DFT results

r²SCAN predicts that Hf2 La1 Rh2 [I4/mmm, no. 139] has an electrons per atom (filled shells, La 5d) of 2.1, a band centre from the Fermi level (filled shells, La 5d) of -1.98 eV, an electrons per atom (filled shells, La 4f) of 0.1, a band centre from the Fermi level (filled shells, La 4f) of -1.65 eV, an electrons per atom (filled shells, Hf 5d) of 2.9 and a band centre from the Fermi level (filled shells, Hf 5d) of -2.25 eV.
r2SCAN+rVV10 gives Se1 Te2 [P-3m1, no. 164] a theoretical band gap of 0.0 eV.